DFT results

Task: estimate the PBE0 result for Cs$_2$Na$_2$HfSe$_4$ (C222).
Answer: computed VBM–CBM gap 4.07 eV

Task: estimate the HSE06 result for PbCdSTe (R3m) (+3% biaxial strain in the (0001) plane, other dimensions held).
Answer: computed VBM–CBM gap 0.75 eV

Q: What does HSE06 give for Sc$_4$RhCu$_3$ (P4/mmm)?
A: The computed VBM–CBM gap is 0.00 eV.

Task: estimate the PBEsol result for MnTiVO4 (Cm) (remark: not the ground state).
Answer: computed VBM–CBM gap 0.00 eV

Q: What does B3LYP give for C$_9$H$_5$N (P$\bar{1}$)?
A: The computed VBM–CBM gap is 4.26 eV.

Q: What does LC-ωPBE give for Cd$_4$OS$_3$ (Pmn2$_1$) (-3% uniaxial strain along [100])?
A: The computed VBM–CBM gap is 6.63 eV.

Q: What does PBEsol give for Ta$_3$W$_{13}$ (Amm2) (+1% uniaxial strain along [010])?
A: The computed VBM–CBM gap is 0.00 eV.

Task: estimate the r2SCAN+SOC result for TiNbRh6Tl4 (Cmmm).
Answer: computed VBM–CBM gap 0.00 eV

Task: estimate the HSE06 result for Ba$_3$Mg$_2$Cu$_2$Sb$_4$ (P$\bar{3}$m1) (remark: doubtful: the k-points may have missed a band edge, or a crossing of bands).
Answer: computed VBM–CBM gap 0.77 eV

Q: What does GW (G0W0@HSE06) give for Bi2Si2O7 (C2/m) (-0.5% biaxial strain in the (001) plane)?
A: The computed VBM–CBM gap is 4.24 eV.

When Bi (R-3m) is measured, the smallest direct gap is 0.01 eV (0 K, L-point gap of a semimetal, indirect band overlap).
Task: estimate the HSE06 result for alpha-Bi.
Answer: computed VBM–CBM gap 0.00 eV

Task: estimate the TM result for Cs$_2$RbNbOF$_5$ (I4mm).
Answer: computed VBM–CBM gap 0.00 eV

Q: What does LDA+U give for Cs2CeI6 (Fm-3m, #225)?
A: The computed VBM–CBM gap is 0.78 eV.

Task: estimate the HISS+SOC result for TiNb$_5$NiPt (Pmm2).
Answer: computed VBM–CBM gap 0.00 eV

Task: estimate the HSE06+D3(BJ) result for C$_7$H$_3$F$_2$P (P2$_1$/m).
Answer: computed VBM–CBM gap 3.41 eV

Task: estimate the LDA result for Pt$_2$Zn (Fd$\bar{3}$m).
Answer: computed VBM–CBM gap 0.00 eV